DFT results

r²SCAN gives MoPt3 (space group Pm-3m) (+1.5% biaxial strain in the (001) plane) (remark: doubtful) a ⟨v_F⟩ of 3.699 10⁵ m/s.

HSE06 predicts that ZnBi2 (space group P-3m1) (+1.8% shear strain between [1-100] and [0001]) has a ⟨v_F⟩ of 8.260 10⁵ m/s.

GGA-PBEsol predicts that L12 YPt₃ (space group Pm-3m) (remark: doubtful) has a ⟨v_F⟩ of 4.031 10⁵ m/s.

HSE06 gives In2AgSb (space group Amm2) (on the lattice of In2AuSb) a ⟨v_F⟩ of 10.23 10⁵ m/s.

LAK predicts that HgIrLi₂ (space group I4/mmm) (remark: doubtful) has a ⟨v_F⟩ of 6.863 10⁵ m/s.

r²SCAN predicts that α-Ta₂C ((10-10) in-plane biaxial strain of -1.5%) (remark: doubtful) has a ⟨v_F⟩ of 4.538 10⁵ m/s.

LDA gives Zn₂Al (space group Immm) (remark: doubtful) a ⟨v_F⟩ of 12.87 10⁵ m/s.

WC predicts that NiPd₂Fe (space group P4/mmm) (remark: doubtful) has a ⟨v_F⟩ of 2.898 10⁵ m/s.

WC+SOC gives BiTe (space group Fm-3m) (remark: doubtful) a ⟨v_F⟩ of 10.89 10⁵ m/s.

AM05 predicts that TiIr (space group Pm-3m) (remark: doubtful) has a ⟨v_F⟩ of 2.942 10⁵ m/s.

r2SCAN-L predicts that Hf₂MnRh (space group P4/mmm) (remark: doubtful) has a ⟨v_F⟩ of 4.028 10⁵ m/s.

GGA-PBEsol gives CoNi₃ (space group P-6m2) a ⟨v_F⟩ of 2.450 10⁵ m/s, a spin polarisation in the vicinity of the Fermi level of -77.16 % and a largest local magnetic moment (spin contribution) of 1.669 μB. In the lab, CoNi3 (Fm-3m) shows an ordered moment of 1.9 μB (for Co, neutron diffraction).

r2SCAN+rVV10 gives IrO₂ (space group R-3m) a ⟨v_F⟩ of 2.408 10⁵ m/s.

GGA-PBEsol predicts that Au₂CuSb (space group P4/mmm) (in the unit cell of Au₂CuBi) has a ⟨v_F⟩ of 8.187 10⁵ m/s.

OFR2 gives B2 IrAl (space group Pm-3m) (remark: doubtful) a ⟨v_F⟩ of 4.199 10⁵ m/s.

WC gives WAgCoCu (space group F-43m) a ⟨v_F⟩ of 2.200 10⁵ m/s and a spin polarisation in the vicinity of the Fermi level of -45.16 %.

GGA-PBEsol predicts that AlTaNi₂ (space group P4/mmm) (remark: doubtful) has a ⟨v_F⟩ of 4.522 10⁵ m/s.

AM05 gives Nb₃Al (space group P4/mmm) (remark: doubtful) a ⟨v_F⟩ of 3.430 10⁵ m/s.

r²SCAN gives ScP (space group Pm-3m) (remark: doubtful) a ⟨v_F⟩ of 3.403 10⁵ m/s.

rVV10 gives PtCu₃ (space group Pm-3m) (+3% uniaxial deformation along [110]) (remark: doubtful) a ⟨v_F⟩ of 5.272 10⁵ m/s.

r²SCAN predicts that VMnAl2 (space group P4/mmm) (+3% biaxial strain in the (001) plane, other dimensions held) (remark: doubtful) has a ⟨v_F⟩ of 3.259 10⁵ m/s, a m_L (most magnetic element) of 0.018 μB, a total energy per atom referenced to zero strain of 22.17 meV atom⁻¹ and a direction-averaged in-plane stress σ_ip (positive for tension) of 7.770 GPa.

r²SCAN predicts that PdCu2Si (space group I-4m2) (remark: doubtful) has a ⟨v_F⟩ of 7.850 10⁵ m/s.

GGA-PBEsol gives L12 Pt3Ag (space group Pm-3m) a ⟨v_F⟩ of 4.323 10⁵ m/s.

optPBE-vdW predicts that HgTe (space group P6₃/mmc) (1 GPa) (remark: doubtful) has a ⟨v_F⟩ of 2.821 10⁵ m/s.